compound; space group; functional; frequency of the softest optical mode at the Brillouin-zone center [cm^-1]; frequency of the highest optical mode at the Γ point (LO–TO splitting included) [cm^-1]
CuIKr; P4/nmm, No. 129; r2SCAN+rVV10; -25; 165
Ba2CuIO2; Pmmn, No. 59; r2SCAN+rVV10; 36; 677
F2HK; Pa-3, No. 205; r2SCAN+rVV10; 31; 1647
Cu3VSe4; P-43m; r2SCAN+rVV10; 75; 353